According to DFT-r2SCAN, Zn2SnO4 (P4122) with Mo on 12.5% of the Sn sites (1.5×10²¹ cm⁻³) (periodic array of neutral dopants, at the undoped r2SCAN lattice, no spin-orbit coupling) (remark: not checked against measurements) has a centroid of the minority-spin Mo d resonance in the conduction band, measured from the valence band maximum of 4.00 eV, a bottom of the Mo d level in the conduction band in the minority-spin channel, referenced to the valence band maximum of 3.45 eV, a top of the spin-minority Mo d states lying in the conduction band relative to the valence band maximum of 4.61 eV, a fractional occupation of the conduction-band Mo d level in the minority spin channel of 0.0 % and a fraction of the minority-spin Mo d conduction-band state localized on Mo of 68 %.